Relaxed structures from a DFT study of these cases:
- bis(ethylcyclopentadienyl)ruthenium adsorbed on a full inhibitor layer of (dimethylamino)dimethyl(octyl)silane (bound by SiMe2(nOct)(NMe2) → SiC12H28N* + ½ H2; 1.9 per nm²) on bare Ru(0001)
- the reaction Ru(EtCp)2 → C14H17Ru* + H* (by C-H scission; Ru(EtCp)2 = bis(ethylcyclopentadienyl)ruthenium) at a full inhibitor layer of (dimethylamino)dimethyl(octyl)silane (bound by SiMe2(nOct)(NMe2) → SiC12H28N* + ½ H2; 1.9 per nm²) on bare Ru(0001)
- the reaction [C12H28NSi]* + Ru(EtCp)2 → EtCp* + [C12H28NSi]Ru(EtCp)* (Ru(EtCp)2 = bis(ethylcyclopentadienyl)ruthenium) at a full inhibitor layer of (dimethylamino)dimethyl(octyl)silane (bound by SiMe2(nOct)(NMe2) → SiC12H28N* + ½ H2; 1.9 per nm²) on bare Ru(0001)
- bis(ethylcyclopentadienyl)ruthenium adsorbed on a full inhibitor layer of (dimethylamino)dimethyl(octyl)silane (bound by SiMe2(nOct)(NMe2) → SiC12H28N* + ½ H2; 1.9 per nm²), less one molecule per cell, on bare Ru(0001)
- the reaction Ru(EtCp)2 → C14H17Ru* + H* (by C-H scission; Ru(EtCp)2 = bis(ethylcyclopentadienyl)ruthenium) at a full inhibitor layer of (dimethylamino)dimethyl(octyl)silane (bound by SiMe2(nOct)(NMe2) → SiC12H28N* + ½ H2; 1.9 per nm²), less one molecule per cell, on bare Ru(0001)
- the reaction [C12H28NSi]* + Ru(EtCp)2 → EtCp* + [C12H28NSi]Ru(EtCp)* (Ru(EtCp)2 = bis(ethylcyclopentadienyl)ruthenium) at a full inhibitor layer of (dimethylamino)dimethyl(octyl)silane (bound by SiMe2(nOct)(NMe2) → SiC12H28N* + ½ H2; 1.9 per nm²), less one molecule per cell, on bare Ru(0001)

They can include metastable forms and reference structures, such as a clean host or a free molecule. Learned potentials proposed many of the starting structures, and made any amorphous part.

A slab (C50H102N3Ru101Si3), relaxed in r2SCAN+rVV10 with the first 50 atoms held:
259
Lattice="13.485 0 0 -6.7425 11.6784 0 0 0 32.5" pbc="T T F"
Ru 0 1.557 6
Ru 2.697 1.557 6
Ru 5.394 1.557 6
Ru 8.091 1.557 6
Ru 10.788 1.557 6
Ru -1.349 3.893 6
Ru 1.348 3.893 6
Ru 4.045 3.893 6
Ru 6.742 3.893 6
Ru 9.439 3.893 6
Ru -2.697 6.229 6
Ru 0 6.229 6
Ru 2.697 6.229 6
Ru 5.394 6.229 6
Ru 8.091 6.229 6
Ru -4.046 8.564 6
Ru -1.349 8.564 6
Ru 1.348 8.564 6
Ru 4.045 8.564 6
Ru 6.742 8.564 6
Ru -5.394 10.9 6
Ru -2.697 10.9 6
Ru 0 10.9 6
Ru 2.697 10.9 6
Ru 5.394 10.9 6
Ru 1.348 0.779 8.126
Ru 4.045 0.779 8.126
Ru 6.742 0.779 8.126
Ru 9.439 0.779 8.126
Ru 12.136 0.779 8.126
Ru 0 3.114 8.126
Ru 2.697 3.114 8.126
Ru 5.394 3.114 8.126
Ru 8.091 3.114 8.126
Ru 10.788 3.114 8.126
Ru -1.349 5.45 8.126
Ru 1.348 5.45 8.126
Ru 4.045 5.45 8.126
Ru 6.742 5.45 8.126
Ru 9.439 5.45 8.126
Ru -2.697 7.786 8.126
Ru 0 7.786 8.126
Ru 2.697 7.786 8.126
Ru 5.394 7.786 8.126
Ru 8.091 7.786 8.126
Ru -4.046 10.121 8.126
Ru -1.349 10.121 8.126
Ru 1.348 10.121 8.126
Ru 4.045 10.121 8.126
Ru 6.742 10.121 8.126
Ru 5.404 1.564 10.223
Ru 10.789 1.556 10.25
Ru -1.342 3.891 10.244
Ru 2.688 6.242 10.199
Ru 4.042 8.541 10.247
Ru -4.039 8.555 10.248
Ru 1.348 8.556 10.23
Ru 6.738 8.562 10.24
Ru -5.4 10.905 10.241
Ru -2.676 10.9 10.245
Ru 2.692 10.889 10.247
Ru 5.384 10.892 10.243
Ru -0.004 1.571 10.289
Ru 2.708 1.559 10.261
Ru 8.093 1.558 10.264
Ru 1.343 3.9 10.275
Ru 4.047 3.893 10.252
Ru 6.742 3.895 10.251
Ru 9.436 3.889 10.258
Ru -2.699 6.228 10.254
Ru 0.008 6.217 10.252
Ru 5.403 6.236 10.273
Ru 8.09 6.22 10.259
Ru -1.356 8.576 10.254
Ru -0.012 10.907 10.267
Ru 6.762 10.127 12.249
Ru 12.123 0.712 12.316
Ru 1.365 0.782 12.296
Ru 4.017 0.766 12.333
Ru 6.743 0.799 12.305
Ru 9.402 0.779 12.29
Ru 2.729 3.094 12.307
Ru 5.388 3.112 12.287
Ru 8.08 3.121 12.312
Ru 10.753 3.113 12.293
Ru 4.063 5.449 12.303
Ru 6.759 5.415 12.304
Ru 9.434 5.446 12.296
Ru -1.358 5.475 12.287
Ru -2.684 7.738 12.294
Ru -0.014 7.776 12.278
Ru 8.111 7.754 12.293
Ru -4.041 10.139 12.28
Ru 1.363 10.096 12.285
Ru 4.019 10.133 12.324
Ru -0.043 3.091 12.422
Ru 2.684 7.834 12.361
Ru 5.451 7.825 12.394
Ru -1.315 10.079 12.4
Ru 1.315 5.436 12.487
C 2.692 6.335 13.731
H 3.693 5.689 14.006
C -3.645 11.628 14.085
H 12.207 0.017 14.25
H -4.009 10.541 14.176
C 4.547 11.041 14.186
H 6.55 0.965 14.536
H 7.807 7.614 14.452
H 7.538 9.396 14.513
H 2.272 0.512 14.554
H 11.043 2.909 14.62
Si 0.933 4.527 14.639
H -1.936 4.621 14.608
H 3.717 11.615 14.634
N -0.346 3.199 14.655
H -1.763 7.858 14.7
N -1.402 9.937 14.739
H 2.503 6.649 14.764
N 5.788 8.206 14.767
H 3.345 3.917 14.858
C 7.232 8.434 14.94
H -3.219 8.832 14.93
H 0.379 8.832 14.877
H 0.612 10.585 14.93
C -1.699 3.633 15.013
H 0.762 1.448 15.102
H 7.298 3.315 15.147
H 6.009 6.14 15.118
H 5.394 2.087 15.178
H 2.599 8.655 15.247
C -2.163 8.754 15.193
C -0.034 9.769 15.265
Si -2.203 11.471 15.271
C 5.859 1.118 15.393
H 9.004 3.458 15.408
Si 4.851 9.647 15.39
H 12.544 1.396 15.548
C -0.059 2.036 15.503
H 2.376 2.623 15.477
C 2.46 3.714 15.476
H 4.414 6.78 15.532
H -0.695 6.187 15.589
C 5.477 6.993 15.551
H 8.598 1.154 15.657
C 8.067 3.22 15.925
C 0.234 5.736 15.937
H 7.525 8.413 16
H -1.827 3.665 16.106
C 3.201 9.082 16.051
H 0.926 6.553 16.159
H -2.067 8.624 16.281
C 8.1 1.774 16.416
H -0.031 9.721 16.364
H 2.666 9.958 16.432
H 0.182 2.355 16.526
H 6.751 10.851 16.456
H 7.337 5.137 16.588
H 5.793 7.117 16.598
C 6.713 1.171 16.673
H 4.888 3.98 16.778
C 5.858 10.339 16.842
C 2.752 4.186 16.904
H 9.784 5.148 16.931
H 0.031 5.214 16.879
H 2.755 5.282 16.94
H 3.281 8.361 16.87
H 11.241 0.347 17.011
C 7.833 4.262 17.02
H -3.704 10.429 16.988
C -2.942 11.214 16.983
H 6.847 0.173 17.099
H 3.311 0.462 17.3
H 8.707 1.697 17.329
H 6.183 1.747 17.442
H 4.058 2.559 17.375
C 4.074 3.653 17.44
H 6.229 9.54 17.497
H 1.942 3.873 17.576
C 9.112 4.741 17.699
H -2.187 10.968 17.733
C 5.016 11.313 17.668
H 7.143 3.866 17.777
H -0.2 1.039 18.225
H 9.643 3.894 18.154
H 4.222 10.753 18.168
H 8.295 6.633 18.295
H 5.617 5.771 18.457
H 3.91 6.16 18.582
H -2.694 6.788 18.603
C 12.524 0.427 18.72
H 0.637 8.31 18.713
C 8.86 5.811 18.755
H 10.925 1.853 18.855
C 4.378 4.073 18.875
H 4.606 8.352 18.903
H -1.183 3.86 18.971
C 4.706 5.553 19.029
H 2.565 10.171 18.95
H 0.351 3.03 19.148
H -0.117 6.107 19.136
C 0.509 9.31 19.098
C 1.529 10.3 19.217
H 5.226 3.491 19.255
H 1.487 5.397 19.288
C -3.343 6.355 19.371
H 6.326 11.419 19.381
C 11.583 1.304 19.543
H 3.524 3.815 19.518
H 8.212 5.403 19.54
H 4.8 1.01 19.571
H -1.672 9.393 19.604
C -0.711 9.887 19.569
C -0.496 3.432 19.716
C 0.943 11.482 19.758
H -2.777 5.56 19.864
C 0.606 5.71 19.854
H 8.205 0.729 19.955
C 4.622 8.458 19.99
C -0.453 11.237 19.978
H 10.927 0.652 20.133
H -3.544 7.129 20.116
H 6.488 7.407 20.216
H 5.003 9.458 20.212
H 3.586 8.417 20.339
C 5.274 0.551 20.45
C -1.215 2.311 20.462
C 4.912 5.969 20.48
H 0.899 6.534 20.508
C -0.001 4.548 20.628
C 5.478 7.379 20.642
H 6.593 2.24 20.806
H 4.475 0.019 20.977
H 5.589 5.254 20.963
H 3.955 5.893 21.013
H -0.509 1.792 21.122
H 11.517 2.763 21.118
H -0.841 4.912 21.233
Ru 0.729 9.862 21.202
C 5.847 1.646 21.34
H 0.729 4.145 21.339
H 5.064 2.33 21.671
H 5.59 7.599 21.709
H -2.514 9.429 21.952
H 2.306 7.547 22.093
H 6.332 1.215 22.218
C 1.724 8.377 22.464
H -0.338 7.521 22.586
C 0.321 8.363 22.733
H 3.247 10.004 22.692
C 2.223 9.675 22.785
C -2.564 9.32 23.037
C -0.06 9.653 23.229
H -2.529 8.253 23.265
C 1.126 10.456 23.259
H -3.529 9.698 23.379
H -1.529 11.146 23.538
H 1.178 11.482 23.593
C -1.417 10.07 23.703
H -1.471 9.923 24.789

A slab (C50H102N3Ru101Si3), relaxed in r2SCAN+rVV10 with the first 50 atoms held:
259
Lattice="13.485 0 0 -6.7425 11.6784 0 0 0 32.5" pbc="T T F"
Ru 0 1.557 6
Ru 2.697 1.557 6
Ru 5.394 1.557 6
Ru 8.091 1.557 6
Ru 10.788 1.557 6
Ru -1.349 3.893 6
Ru 1.348 3.893 6
Ru 4.045 3.893 6
Ru 6.742 3.893 6
Ru 9.439 3.893 6
Ru -2.697 6.229 6
Ru 0 6.229 6
Ru 2.697 6.229 6
Ru 5.394 6.229 6
Ru 8.091 6.229 6
Ru -4.046 8.564 6
Ru -1.349 8.564 6
Ru 1.348 8.564 6
Ru 4.045 8.564 6
Ru 6.742 8.564 6
Ru -5.394 10.9 6
Ru -2.697 10.9 6
Ru 0 10.9 6
Ru 2.697 10.9 6
Ru 5.394 10.9 6
Ru 1.348 0.779 8.126
Ru 4.045 0.779 8.126
Ru 6.742 0.779 8.126
Ru 9.439 0.779 8.126
Ru 12.136 0.779 8.126
Ru 0 3.114 8.126
Ru 2.697 3.114 8.126
Ru 5.394 3.114 8.126
Ru 8.091 3.114 8.126
Ru 10.788 3.114 8.126
Ru -1.349 5.45 8.126
Ru 1.348 5.45 8.126
Ru 4.045 5.45 8.126
Ru 6.742 5.45 8.126
Ru 9.439 5.45 8.126
Ru -2.697 7.786 8.126
Ru 0 7.786 8.126
Ru 2.697 7.786 8.126
Ru 5.394 7.786 8.126
Ru 8.091 7.786 8.126
Ru -4.046 10.121 8.126
Ru -1.349 10.121 8.126
Ru 1.348 10.121 8.126
Ru 4.045 10.121 8.126
Ru 6.742 10.121 8.126
Ru 5.392 1.546 10.246
Ru 10.783 1.547 10.237
Ru 2.701 1.557 10.247
Ru 1.347 3.887 10.236
Ru 9.431 3.895 10.249
Ru -0.008 6.212 10.226
Ru 2.703 6.225 10.223
Ru 8.084 6.232 10.238
Ru 1.362 8.572 10.223
Ru 4.064 8.572 10.232
Ru -5.384 10.897 10.248
Ru -2.694 10.887 10.248
Ru 2.695 10.891 10.244
Ru 5.38 10.902 10.222
Ru -0.015 1.564 10.257
Ru 8.11 1.553 10.27
Ru -1.33 3.909 10.251
Ru 4.036 3.895 10.254
Ru 6.745 3.899 10.269
Ru -2.696 6.233 10.26
Ru 5.397 6.242 10.264
Ru -4.05 8.563 10.262
Ru -1.353 8.574 10.257
Ru 6.745 8.558 10.256
Ru -0.015 10.9 10.266
Ru 1.356 0.775 12.267
Ru 4.042 0.783 12.332
Ru 6.742 0.791 12.301
Ru 12.108 0.76 12.289
Ru 2.718 3.13 12.28
Ru 5.375 3.132 12.279
Ru 8.106 3.147 12.342
Ru 10.811 3.143 12.251
Ru -1.397 5.441 12.296
Ru 4.084 5.418 12.29
Ru 6.732 5.442 12.294
Ru 9.446 5.469 12.286
Ru 2.655 7.737 12.293
Ru -2.711 7.761 12.294
Ru 0.039 7.776 12.283
Ru 8.111 7.774 12.299
Ru -4.074 10.125 12.284
Ru 1.33 10.126 12.298
Ru 6.732 10.146 12.289
Ru -0.008 3.076 12.384
Ru 5.396 7.78 12.387
Ru -1.366 10.1 12.391
Ru 4.084 10.124 12.374
Ru 9.407 0.86 12.467
Ru 1.326 5.441 12.466
H 2.682 10.915 13.33
C 1.506 6.986 13.798
H 0.444 7.447 14.044
C 5.335 10.65 14.115
C 8.633 1.79 14.205
H 6.474 10.547 14.192
C 4.287 1.153 14.412
H 11.874 0.002 14.472
H 1.661 1.596 14.486
H 9.817 3.703 14.532
H 5.121 1.825 14.602
N 0.02 2.921 14.594
Si 0.872 4.558 14.624
H 7.525 7.098 14.561
H -1.66 7.783 14.592
H -3.218 8.628 14.646
C 8.919 3.135 14.723
N 5.555 7.874 14.717
H 2.44 8.875 14.749
H 0.59 10.309 14.718
H -4.714 10.601 14.702
H 3.409 1.676 14.798
H 1.89 6.958 14.822
H 7.437 8.843 14.846
N -1.494 9.879 14.757
H 6.936 0.464 14.858
C 7.433 1.419 14.946
H 11.602 2.037 14.886
H 5.308 5.777 14.866
H 0.139 0.871 15.022
H -1.842 3.799 15.017
C 0.761 1.765 15.086
H 3.842 6.734 15.078
C 6.979 7.887 15.102
C -2.204 8.613 15.057
C -1.292 2.889 15.238
H 3.244 4.874 15.19
H -1.213 5.816 15.345
H 9.549 5.882 15.342
C 4.903 6.696 15.307
H 0.174 8.721 15.326
C -0.132 9.762 15.328
H 2.817 3.237 15.448
Si 4.789 9.382 15.362
Si -2.426 11.3 15.425
C 2.462 4.255 15.629
C 2.963 9.266 15.614
C 7.921 3.566 15.662
H 7.153 5.504 15.713
H 2.625 10.298 15.749
C -4.18 10.729 15.654
C 6.975 2.506 15.766
C -0.264 5.538 15.809
H 1.063 1.896 16.138
H 0.219 6.459 16.144
H -2.268 8.41 16.135
H 7.103 7.712 16.18
H -4.254 9.801 16.218
H -4.703 11.502 16.22
H -1.168 2.804 16.324
C 7.855 4.91 16.297
H 6.074 2.523 16.364
C 9.197 5.63 16.351
H 5.041 6.659 16.399
H -0.069 10.126 16.358
Ru 8.849 1.844 16.549
H 2.708 8.691 16.512
H -0.488 4.954 16.706
H 9.96 5.006 16.825
H 9.124 6.564 16.916
H 6.59 11.335 16.929
H 11.425 0.511 17.028
C 2.386 4.505 17.131
H 6.005 0.202 17.203
C 5.368 9.572 17.168
C -1.806 11.641 17.185
H 4.537 4.505 17.328
H 7.417 4.825 17.296
H 2.156 5.563 17.305
H 7.495 9.899 17.299
H 4.432 0.89 17.495
C 10.563 0.898 17.548
C 6.572 10.426 17.543
H 1.551 3.951 17.58
H 5.479 8.56 17.583
H 4.49 9.973 17.684
H 2.431 10.817 17.682
H -1.781 9.57 17.829
C 9.379 0.176 17.884
H 3.756 3.043 17.903
C 3.664 4.136 17.883
C 10.409 2.234 18.032
H 11.136 3.031 17.976
C -2.14 10.539 18.194
H -3.23 10.437 18.257
C 8.495 1.067 18.555
H 0.588 1.162 18.722
C 9.129 2.346 18.661
H 6.566 3.396 18.736
H 3.323 6.721 18.67
H -1.883 6.188 18.814
H 7.515 0.816 18.933
H 8.919 4.45 18.903
H -4.881 11.646 18.887
H 5.007 6.364 18.998
C 6.608 10.838 19.012
H 0.613 5.878 19.079
H 2.72 8.793 19.14
C 0.881 0.263 19.284
C 3.684 4.694 19.305
H 5.612 11.18 19.321
C 8.625 3.531 19.42
H -0.269 4.395 19.447
C 3.985 6.187 19.362
H -0.542 8.159 19.429
H -3.073 8.345 19.416
H 6.839 9.963 19.633
H -0.514 10.528 19.608
C -1.585 10.761 19.599
C 7.122 3.517 19.669
H 2.708 4.513 19.769
C -0.106 5.428 19.768
C -1.4 6.227 19.799
H 5.076 0.146 19.856
H 4.413 4.156 19.918
H 6.797 4.446 20.141
C -1.18 7.686 20.186
C 2.859 9.056 20.192
H 3.023 10.135 20.235
H 6.836 2.695 20.33
C -2.485 8.457 20.335
H 4.953 8.561 20.309
H 9.146 3.557 20.385
H 2.999 1.445 20.535
H 1.713 2.633 20.506
H -2.105 5.767 20.502
H 1.923 8.835 20.711
C -2.322 9.941 20.663
C 1.027 0.613 20.757
H 0.36 5.397 20.757
C 3.842 6.773 20.761
C 4.02 8.289 20.816
H -3.319 10.376 20.796
C 2.045 1.716 21.008
H -0.618 7.734 21.128
H -3.082 7.989 21.126
H 0.052 0.915 21.159
H 2.851 6.514 21.157
H -5.423 11.392 21.314
H 4.57 6.289 21.423
H -1.809 10.046 21.626
H 4.134 8.604 21.858
H 4.253 2.878 22.264
H 2.947 4.057 22.279
C 2.282 2.002 22.485
C 3.29 3.118 22.721
H 2.625 1.083 22.974
H 1.327 2.26 22.958
H 3.46 3.291 23.785

A slab (C50H102N3Ru101Si3), relaxed in r2SCAN+rVV10 with the first 50 atoms held:
259
Lattice="13.485 0 0 -6.7425 11.6784 0 0 0 32.5" pbc="T T F"
Ru 0 1.557 6
Ru 2.697 1.557 6
Ru 5.394 1.557 6
Ru 8.091 1.557 6
Ru 10.788 1.557 6
Ru -1.349 3.893 6
Ru 1.348 3.893 6
Ru 4.045 3.893 6
Ru 6.742 3.893 6
Ru 9.439 3.893 6
Ru -2.697 6.229 6
Ru 0 6.229 6
Ru 2.697 6.229 6
Ru 5.394 6.229 6
Ru 8.091 6.229 6
Ru -4.046 8.564 6
Ru -1.349 8.564 6
Ru 1.348 8.564 6
Ru 4.045 8.564 6
Ru 6.742 8.564 6
Ru -5.394 10.9 6
Ru -2.697 10.9 6
Ru 0 10.9 6
Ru 2.697 10.9 6
Ru 5.394 10.9 6
Ru 1.348 0.779 8.126
Ru 4.045 0.779 8.126
Ru 6.742 0.779 8.126
Ru 9.439 0.779 8.126
Ru 12.136 0.779 8.126
Ru 0 3.114 8.126
Ru 2.697 3.114 8.126
Ru 5.394 3.114 8.126
Ru 8.091 3.114 8.126
Ru 10.788 3.114 8.126
Ru -1.349 5.45 8.126
Ru 1.348 5.45 8.126
Ru 4.045 5.45 8.126
Ru 6.742 5.45 8.126
Ru 9.439 5.45 8.126
Ru -2.697 7.786 8.126
Ru 0 7.786 8.126
Ru 2.697 7.786 8.126
Ru 5.394 7.786 8.126
Ru 8.091 7.786 8.126
Ru -4.046 10.121 8.126
Ru -1.349 10.121 8.126
Ru 1.348 10.121 8.126
Ru 4.045 10.121 8.126
Ru 6.742 10.121 8.126
Ru 5.392 1.546 10.245
Ru 10.782 1.547 10.236
Ru 2.701 1.556 10.248
Ru -1.33 3.91 10.249
Ru 1.347 3.886 10.235
Ru 9.432 3.897 10.248
Ru -0.007 6.211 10.226
Ru 2.702 6.224 10.222
Ru 8.084 6.233 10.236
Ru 1.361 8.571 10.224
Ru 4.064 8.572 10.232
Ru -5.383 10.897 10.248
Ru 2.695 10.892 10.243
Ru 5.38 10.902 10.223
Ru -0.015 1.564 10.258
Ru 8.109 1.554 10.265
Ru 4.036 3.895 10.254
Ru 6.744 3.9 10.264
Ru -2.695 6.233 10.261
Ru 5.397 6.242 10.264
Ru -4.05 8.564 10.263
Ru -1.353 8.577 10.262
Ru 6.744 8.558 10.256
Ru -2.694 10.887 10.25
Ru -0.014 10.899 10.269
Ru 10.812 3.143 12.25
Ru 1.356 0.775 12.266
Ru 4.04 0.78 12.336
Ru 6.741 0.792 12.299
Ru 12.108 0.761 12.288
Ru 2.719 3.129 12.281
Ru 5.374 3.135 12.276
Ru 8.109 3.152 12.336
Ru -1.397 5.44 12.296
Ru 4.085 5.416 12.29
Ru 6.732 5.441 12.292
Ru 9.445 5.469 12.285
Ru 2.652 7.736 12.293
Ru -2.71 7.76 12.296
Ru 0.04 7.773 12.284
Ru 8.11 7.774 12.297
Ru -4.076 10.126 12.284
Ru 1.33 10.123 12.299
Ru 6.731 10.146 12.29
Ru -0.009 3.075 12.386
Ru 5.394 7.779 12.387
Ru -1.358 10.101 12.401
Ru 4.082 10.126 12.372
Ru 9.404 0.862 12.461
Ru 1.331 5.433 12.467
H 2.674 10.924 13.328
C 1.506 6.973 13.797
H 0.43 7.399 14.042
C 5.331 10.649 14.115
C 8.618 1.817 14.179
H 6.47 10.549 14.195
C 4.244 1.119 14.427
H 11.868 0 14.472
H 1.636 1.575 14.488
H 9.825 3.71 14.546
H 5.061 1.806 14.628
N 0.009 2.916 14.597
Si 0.875 4.546 14.627
H 7.516 7.096 14.567
H -1.667 7.762 14.582
H -3.241 8.593 14.59
H 6.86 0.532 14.743
C 8.916 3.154 14.717
N 5.545 7.871 14.714
H 2.436 8.886 14.712
H -4.749 10.588 14.724
H 3.354 1.629 14.802
H 1.889 6.956 14.822
H 7.425 8.842 14.839
N -1.531 9.857 14.781
C 7.389 1.465 14.883
H 11.585 2.045 14.889
H 5.305 5.774 14.869
H 0.11 0.866 15.028
H -1.846 3.807 15.015
C -2.238 8.583 15.032
H 0.32 8.885 14.976
C 0.739 1.753 15.09
H 3.833 6.725 15.066
C 6.968 7.888 15.102
C -1.304 2.894 15.239
H 3.254 4.832 15.2
H -1.211 5.809 15.33
H 9.542 5.899 15.336
C 4.893 6.692 15.303
H 0.405 10.599 15.302
Si 4.776 9.379 15.356
C -0.211 9.715 15.427
Si -2.465 11.272 15.448
H 2.794 3.206 15.486
C 7.908 3.591 15.644
C 2.457 4.234 15.644
C 2.948 9.273 15.585
C 6.938 2.549 15.713
H 7.145 5.53 15.734
H 2.616 10.309 15.708
C -4.218 10.701 15.68
C -0.263 5.538 15.801
H 1.046 1.882 16.14
H 0.215 6.465 16.127
H -2.334 8.364 16.107
H 7.091 7.722 16.182
H -4.293 9.765 16.23
H 6.029 2.574 16.298
H -1.183 2.812 16.326
C 7.854 4.927 16.298
C 9.198 5.643 16.346
H -4.741 11.467 16.256
H 5.023 6.66 16.396
Ru 8.785 1.841 16.515
H 2.672 8.704 16.48
H -0.313 9.513 16.502
H -0.491 4.962 16.703
H 9.964 5.015 16.81
H 9.13 6.574 16.916
H 6.533 11.348 16.941
H 11.326 0.455 16.981
C 2.372 4.514 17.141
H 6.019 0.051 17.192
C 5.336 9.565 17.17
C -1.813 11.608 17.195
H 7.428 4.828 17.301
H 2.147 5.576 17.293
H 7.454 9.932 17.344
H 4.52 4.517 17.364
H 4.531 0.911 17.491
C 10.472 0.854 17.505
H 1.53 3.973 17.592
H 5.467 8.553 17.58
C 6.516 10.444 17.563
H 2.299 10.803 17.622
H 4.443 9.942 17.679
C 9.27 0.155 17.834
H 11.088 2.973 17.95
H 3.734 3.056 17.935
C 3.641 4.149 17.91
H -1.984 9.56 17.886
C 10.345 2.19 18.002
C -2.247 10.566 18.23
H -3.341 10.567 18.298
C 8.405 1.061 18.512
C 9.068 2.325 18.63
H 0.467 1.2 18.73
H 6.522 3.417 18.722
H 3.275 6.733 18.675
H -1.982 6.204 18.824
H 7.417 0.831 18.881
H 8.891 4.43 18.869
H 1.754 0.032 18.961
H 0.523 5.912 19.046
H 4.957 6.392 19.029
C 6.511 10.87 19.028
H 2.664 8.809 19.113
C 0.755 0.316 19.316
C 3.642 4.713 19.329
H 5.501 11.197 19.308
C 8.588 3.519 19.393
H -0.344 4.423 19.424
C 3.931 6.209 19.38
H -0.647 8.184 19.416
H -3.178 8.362 19.455
H -0.602 10.521 19.619
C -1.67 10.77 19.626
C 7.086 3.527 19.652
C -0.182 5.456 19.745
H 6.74 10.005 19.663
H 2.662 4.526 19.784
C -1.482 6.245 19.8
H 5.011 0.155 19.89
H 4.369 4.184 19.953
H 6.779 4.461 20.127
C -1.267 7.705 20.185
C 2.777 9.077 20.167
H 2.928 10.157 20.21
H 6.794 2.708 20.312
H 4.871 8.598 20.33
H 9.117 3.541 20.354
C -2.573 8.47 20.363
H 1.528 2.705 20.5
H -2.17 5.779 20.515
H 2.817 1.531 20.674
H 0.299 5.425 20.727
H 1.831 8.848 20.666
C -2.404 9.954 20.694
C 0.837 0.692 20.788
C 3.763 6.805 20.772
C 3.93 8.323 20.819
H -3.4 10.391 20.835
H -0.158 0.988 21.143
C 1.829 1.814 21.063
H -0.686 7.756 21.115
H 2.767 6.544 21.154
H -3.152 7.996 21.163
H 4.482 6.33 21.45
H -5.625 11.485 21.372
H -1.885 10.055 21.653
H 4.021 8.645 21.861
H 2.642 4.206 22.288
H 3.939 3.027 22.444
C 1.951 2.166 22.54
C 2.941 3.291 22.804
H 0.963 2.446 22.924
H 2.25 1.271 23.097
H 3.02 3.519 23.869
